crystal & space group & system & functional & remark & energy of substitution [eV] \\
\hline
Pt₂AuTe₃ & P3̄m1 & S_Te center, 1 in 18 & GGA-PBEsol & - & 0.0 \\
Mg₄Sc₃Ag & P4/mmm & Hf_Sc center (14-fold site), 1 in 12 & r²SCAN & - & 0.6 \\
Mg₂Pt₉Ag & P4/mmm & Cu_Mg center, 1 in 4 & rev-vdW-DF2 & doubtful: it includes the strain energy of another functional's geometry & 2.0 \\
SbSeO & - & Pb_Sb center in a sheet, 1 in 10 & GGA-PBEsol & - & 0.0 \\
tetragonal VIr & - & W_V center, 1 in 16 & r2SCAN+SOC & - & 0.6 \\
Ag₃NO₃Se & R3c & Sn_Se center, 1 in 4 & WC & doubtful: it includes the strain energy of another functional's geometry & -1.9 \\
Mg2TaPd9 & P4/mmm & Zn substituting for Mg, 1 in 8 & r2SCAN+SOC & doubtful: it includes the strain energy of another functional's geometry & 0.6 \\
Sr₅Au₂Ag & Fmmm & Ni_Au center, 1 in 8 & optB86b-vdW & doubtful: it includes the strain energy of another functional's geometry & 1.7 \\
Ta₂Si & I4/mcm & Li_Si center, 1 in 8 & AM05 & doubtful: it includes the strain energy of another functional's geometry & 2.9 \\
Au2Pd3Sn2 & C2/m & Ga substituting for Au, 1 in 8 & GGA-PBEsol & - & -0.3 \\
RuIr₃Si₂ & Pmc2₁ & Pt_Ir center (next to 6 Ir, 2 Ru and 5 Si), 1 in 12 & r²SCAN & - & 0.0 \\
orthorhombic Ba2SiO4 & Pnma & Cr substituting for Si, 1 in 4 & r²SCAN & - & 3.4 \\
ScPd & Pm3̄m & Au_Pd center, 1 in 16 & optB88-vdW & doubtful: it includes the strain energy of another functional's geometry & 0.2 \\
fergusonite LuNbO₄ & - & La_Lu center, 1 in 4 & r²SCAN & doubtful & 0.4 \\
Rb₂VCl₅Br & I4mm & Cr_V center, 1 in 4 & r²SCAN & doubtful: the run may have ended in a false, metastable or unconverged electronic or spin state & 0.7 \\
HfTa₄VC₄ & P2/m & N_C center (next to 2 Hf, 3 Ta and 1 V), 1 in 16 & SevenNet-0 (machine-learned potential) & - & -1.1 \\